Relaxed structures from a DFT study of the aqueous equilibrium [Cu(H2O)6]²⁺ + C6H15NO3 ⇌ [Cu(C6H15NO3)(H2O)]²⁺ + 5 H2O; ligand, in any protonation state: triethanolamine

They can include metastable forms and fragments. Learned potentials proposed many of the starting structures.

A dissolved species (6 C, 1 Cu, 21 H, 1 N and 6 O atoms, charge +2, doublet), relaxed in B3LYP-D4 in a continuum of water:
35
pbc="F F F"
Cu -0.586 -1.084 -0.15
N 0.235 0.695 0.52
C 1.429 0.258 1.302
C 1.096 -0.872 2.258
O 0.344 -1.854 1.513
C 0.604 1.735 -0.493
C 1.655 1.416 -1.541
O 1.176 0.492 -2.533
C -0.802 1.296 1.425
C -2.207 1.2 0.871
O -2.517 -0.195 0.752
H 1.846 1.111 1.862
H 2.187 -0.086 0.589
H 0.5 -0.539 3.118
H 2.026 -1.326 2.63
H -0.32 2.05 -0.994
H 0.986 2.603 0.071
H 1.896 2.372 -2.029
H 2.583 1.025 -1.096
H -0.542 2.349 1.617
H -0.778 0.769 2.384
H -2.899 1.69 1.575
H -2.301 1.694 -0.109
O 1.233 -1.971 -1.346
O -1.538 -2.872 -0.388
O -1.264 -0.44 -1.992
H -1.959 0.235 -1.935
H -2.205 -2.843 -1.094
H 1.441 -1.196 -1.911
H 1.631 0.649 -3.374
H -3.326 -0.31 0.23
H -0.924 -3.58 -0.647
H 1.998 -2.07 -0.759
H -0.197 -2.4 2.106
H -0.497 -0.002 -2.435

A dissolved species (6 C, 1 Cu, 19 H, 1 N and 5 O atoms, charge +2, doublet), relaxed in B3LYP-D4 in a continuum of water:
32
pbc="F F F"
Cu -1.052 -0.324 -0.248
N 0.872 0.326 -0.036
C 1.566 0.044 -1.326
C 1.328 -1.37 -1.824
O -0.089 -1.579 -1.914
C 0.823 1.794 0.206
C -0.115 2.179 1.336
O -1.387 1.569 1.079
C 1.497 -0.432 1.095
C 0.476 -0.966 2.083
O -0.563 -1.589 1.297
H 2.649 0.218 -1.21
H 1.185 0.761 -2.065
H 1.771 -2.121 -1.153
H 1.797 -1.475 -2.815
H 0.486 2.264 -0.726
H 1.838 2.162 0.429
H -0.209 3.276 1.353
H 0.27 1.856 2.314
H 2.224 0.211 1.614
H 2.046 -1.28 0.671
H 0.947 -1.718 2.733
H 0.034 -0.182 2.71
O -2.936 -1.023 -0.259
O -1.508 0.984 -1.811
H -1.807 0.523 -2.612
H -3.408 -0.903 -1.1
H -3.022 -1.967 -0.04
H -1.298 -1.871 1.866
H -2.221 1.604 -1.584
H -1.917 1.555 1.89
H -0.277 -2.529 -1.951

A dissolved species (6 C, 1 Cu, 17 H, 1 N and 4 O atoms, charge +2, doublet), relaxed in B3LYP-D4 in a continuum of water:
29
pbc="F F F"
Cu -0.938 0.622 0.438
N 0.604 -0.46 -0.298
C 0.025 -1.451 -1.254
C -1.112 -0.844 -2.048
O -2.031 -0.294 -1.077
C 1.519 0.501 -0.981
C 1.638 1.795 -0.204
O 0.289 2.266 0.011
C 1.264 -1.13 0.863
C 0.234 -1.589 1.879
O -0.635 -0.483 2.216
H 0.816 -1.819 -1.927
H -0.352 -2.301 -0.673
H -0.774 -0.045 -2.723
H -1.616 -1.624 -2.638
H 2.509 0.038 -1.114
H 1.107 0.713 -1.976
H 2.202 2.534 -0.791
H 2.133 1.655 0.768
H 1.941 -0.407 1.334
H 1.867 -1.98 0.502
H 0.73 -1.965 2.784
H -0.42 -2.376 1.482
O -2.399 1.725 1.221
H -3.159 1.212 1.544
H 0.277 3.008 0.637
H -2.77 2.4 0.627
H -0.23 0.061 2.911
H -2.718 0.238 -1.513

A dissolved species (6 C, 1 Cu, 23 H, 1 N and 7 O atoms, charge +2, doublet), relaxed in B3LYP-D4 in a continuum of water:
38
pbc="F F F"
Cu -0.252 0.235 1.154
N 0.141 -0.592 -0.727
C -1.158 -0.781 -1.464
C -1.77 0.433 -2.159
O -2.173 1.496 -1.297
C 0.678 -1.934 -0.338
C -0.227 -2.639 0.651
O -0.476 -1.704 1.724
C 1.105 0.103 -1.639
C 2.506 0.408 -1.141
O 2.5 1.497 -0.198
H -0.984 -1.537 -2.249
H -1.889 -1.196 -0.763
H -2.684 0.067 -2.648
H -1.115 0.823 -2.953
H 0.805 -2.557 -1.239
H 1.662 -1.785 0.119
H -1.183 -2.947 0.208
H 0.283 -3.527 1.051
H 1.208 -0.528 -2.538
H 0.654 1.05 -1.954
H 3.091 0.703 -2.024
H 2.998 -0.464 -0.686
O -0.755 0.863 3.042
O 1.918 0.129 2.073
O -0.005 2.131 0.457
O -2.715 0.515 1.179
H -1.387 1.96 -0.95
H -1.301 -1.918 2.189
H 3.296 2.038 -0.312
H -0.255 1.629 3.369
H -1.681 1.155 2.961
H 2.379 0.729 1.448
H 1.942 0.581 2.93
H -0.163 2.808 1.136
H 0.948 2.201 0.193
H -2.758 0.89 0.268
H -3.182 -0.333 1.128

A dissolved species (6 C, 1 Cu, 17 H, 1 N and 4 O atoms, charge +2, doublet), relaxed in B3LYP-D4 in a continuum of water:
29
pbc="F F F"
Cu -0.941 0.61 0.448
N 0.606 -0.456 -0.298
C 0.03 -1.452 -1.251
C -1.117 -0.856 -2.04
O -2.035 -0.307 -1.068
C 1.506 0.515 -0.987
C 1.62 1.809 -0.209
O 0.269 2.265 0.022
C 1.279 -1.12 0.857
C 0.26 -1.598 1.876
O -0.63 -0.51 2.215
H 0.819 -1.813 -1.929
H -0.337 -2.305 -0.668
H -0.788 -0.058 -2.721
H -1.618 -1.642 -2.624
H 2.5 0.06 -1.128
H 1.084 0.725 -1.978
H 2.17 2.554 -0.801
H 2.128 1.673 0.757
H 1.946 -0.388 1.329
H 1.894 -1.958 0.492
H 0.765 -1.966 2.779
H -0.379 -2.398 1.479
O -2.406 1.706 1.232
H -3.205 1.209 1.478
H 0.257 3.005 0.65
H -2.714 2.438 0.67
H -0.241 0.033 2.92
H -2.72 0.227 -1.503

A dissolved species with 12 outer waters (6 C, 1 Cu, 43 H, 1 N and 17 O atoms, charge +2, doublet), relaxed in B3LYP-D4 in a continuum of water:
68
pbc="F F F"
Cu 0.208 1.006 -0.157
N 2.166 1.598 0.094
C 2.865 1.261 -1.177
C 2.605 -0.162 -1.65
O 1.2 -0.375 -1.804
C 2.166 3.07 0.305
C 1.269 3.506 1.452
O -0.036 2.947 1.28
C 2.744 0.86 1.26
C 1.664 0.337 2.191
O 0.684 -0.285 1.343
H 3.951 1.41 -1.056
H 2.512 1.967 -1.94
H 3.008 -0.902 -0.942
H 3.124 -0.3 -2.612
H 1.823 3.533 -0.628
H 3.196 3.414 0.5
H 1.22 4.607 1.45
H 1.679 3.195 2.424
H 3.445 1.51 1.805
H 3.313 0.006 0.876
H 2.089 -0.411 2.876
H 1.189 1.126 2.786
O -1.683 0.361 -0.24
O -0.096 2.355 -1.663
H -0.316 1.91 -2.512
H -2.152 0.616 -1.084
H -1.731 -0.642 -0.22
H -0.067 -0.716 1.86
H -0.834 2.972 -1.429
H -0.46 2.788 2.167
H 0.987 -1.342 -1.688
O -0.39 0.614 -3.755
H 0.29 0.158 -3.199
H 0.01 0.768 -4.623
O -4.071 -3.416 -1.171
H -4.149 -3.3 -2.131
H -4.879 -3.015 -0.812
O -1.784 4.088 -0.47
H -1.225 3.78 0.284
H -2.675 3.757 -0.278
O -2.879 0.873 -2.58
H -3.507 0.166 -2.789
H -2.101 0.712 -3.159
O 0.544 -2.921 -1.357
H 0.735 -3.629 -2.017
H 1.073 -3.12 -0.544
O -1.292 -1.596 2.453
H -1.552 -1.978 1.578
H -1.968 -0.904 2.623
O -2.899 0.662 2.245
H -2.594 0.675 1.307
H -3.864 0.734 2.218
O 0.445 -3.613 3.292
H -0.259 -2.942 3.156
H -0.018 -4.464 3.314
O -1.791 -2.277 -0.133
H -2.6 -2.688 -0.52
H -1.013 -2.616 -0.642
O -1.254 2.37 3.581
H -1.945 1.785 3.182
H -1.738 3.112 3.971
O 1.87 -2.887 0.999
H 1.575 -1.955 1.006
H 1.407 -3.273 1.778
O 1.098 -4.878 -3.213
H 0.36 -5.487 -3.373
H 1.307 -4.515 -4.088

A dissolved species with 12 outer waters (6 C, 1 Cu, 41 H, 1 N and 16 O atoms, charge +2, doublet), relaxed in B3LYP-D4 in a continuum of water:
65
pbc="F F F"
Cu 0.346 -0.858 -0.599
N 1.945 -2.009 -1.093
C 1.473 -2.977 -2.125
C 0.48 -2.325 -3.067
O -0.534 -1.726 -2.246
C 2.984 -1.089 -1.634
C 3.061 0.191 -0.826
O 1.734 0.742 -0.769
C 2.398 -2.701 0.148
C 1.211 -3.053 1.031
O 0.413 -1.877 1.244
H 2.336 -3.38 -2.68
H 0.982 -3.81 -1.607
H 0.952 -1.554 -3.695
H 0.035 -3.088 -3.724
H 3.961 -1.598 -1.648
H 2.714 -0.844 -2.669
H 3.743 0.899 -1.321
H 3.423 0.014 0.197
H 3.061 -2.02 0.696
H 2.978 -3.6 -0.117
H 1.564 -3.449 1.994
H 0.561 -3.804 0.562
O -1.182 0.288 -0.179
H -2.034 -0.196 0.023
H 1.687 1.477 -0.087
H -1.394 0.938 -0.918
H 0.814 -1.319 1.995
H -1.146 -1.136 -2.782
O 1.29 -0.566 3.28
H 1.982 0.124 3.126
H 0.488 -0.089 3.591
O 0.836 2.386 -2.834
H 1.318 3.221 -2.733
H 1.229 1.782 -2.165
O -0.966 2.259 1.711
H -1.619 2.877 1.312
H -1.01 1.481 1.104
O -2.038 -1.782 2.679
H -1.814 -0.961 3.174
H -1.22 -1.978 2.176
O 1.592 2.676 1.016
H 0.641 2.662 1.312
H 1.764 3.565 0.671
O -2.134 -0.128 -3.596
H -3.048 -0.449 -3.63
H -2.165 0.703 -3.067
O -1.162 0.599 3.865
H -1.437 0.986 4.709
H -1.204 1.325 3.196
O -3.425 -0.859 0.593
H -3.809 -1.588 0.082
H -3.023 -1.268 1.411
O 3.207 1.326 2.771
H 3.423 1.858 3.551
H 2.688 1.925 2.183
O -2.869 3.483 0.087
H -3.604 2.851 0.304
H -3.265 4.367 0.097
O -4.711 1.594 0.747
H -4.304 0.697 0.693
H -5.496 1.55 0.18
O -1.738 2.088 -2.01
H -0.84 2.393 -2.291
H -2.12 2.756 -1.395

A dissolved species with 12 outer waters (6 C, 1 Cu, 45 H, 1 N and 18 O atoms, charge +2, doublet), relaxed in B3LYP-D4 in a continuum of water:
71
pbc="F F F"
Cu 0.199 0.452 0.497
N 0.988 2.243 1.217
C 2.246 1.795 1.875
C 2.002 0.619 2.812
O 1.079 -0.296 2.195
C 1.241 3.359 0.255
C 2.33 3.188 -0.79
O 2.03 2.157 -1.73
C -0.013 2.731 2.223
C -1.45 2.603 1.755
O -1.729 1.211 1.589
H 2.711 2.63 2.427
H 2.939 1.485 1.084
H 1.59 0.938 3.779
H 2.955 0.104 3
H 0.289 3.591 -0.239
H 1.526 4.244 0.85
H 2.398 4.155 -1.314
H 3.31 2.998 -0.327
H 0.209 3.781 2.47
H 0.098 2.147 3.143
H -2.106 3.04 2.525
H -1.625 3.137 0.81
O 2.022 -0.397 -0.807
O -0.715 -1.327 0.304
O -0.38 1.152 -1.332
H -1.156 1.777 -1.383
H -1.427 -1.381 -0.396
H 2.374 0.459 -1.13
H 2.468 2.353 -2.597
H -2.529 1.059 1.026
H -0.067 -2.062 0.116
H 2.693 -0.847 -0.248
H 0.322 -0.475 2.83
H 0.418 1.633 -1.673
O 0.929 -3.392 -0.123
H 0.274 -4.102 0.064
H 1.014 -3.31 -1.097
O -3.736 0.604 -0.129
H -3.471 -0.222 -0.606
H -4.664 0.491 0.125
O -1.994 -2.789 2.269
H -1.614 -2.199 1.574
H -2.956 -2.695 2.182
O -2.687 -1.529 -1.462
H -2.172 -1.318 -2.281
H -2.868 -2.502 -1.475
O -0.928 -0.696 -3.374
H -0.718 0.012 -2.726
H -0.184 -1.328 -3.256
O -1.253 -4.91 0.638
H -1.543 -4.287 1.347
H -1.26 -5.794 1.036
O 1.259 -2.27 -2.633
H 1.622 -1.547 -2.058
H 1.962 -2.483 -3.265
O 3.192 2.753 -4.086
H 2.621 2.544 -4.842
H 4.012 2.262 -4.255
O 3.304 -2.235 0.801
H 2.524 -2.787 0.568
H 4.066 -2.721 0.453
O -1.084 -0.498 3.686
H -1.496 0.141 3.06
H -1.467 -1.362 3.427
O -2.588 2.641 -1.543
H -2.884 2.657 -2.466
H -3.164 1.976 -1.096
O -2.994 -4.238 -1.408
H -2.414 -4.557 -0.675
H -3.88 -4.566 -1.191
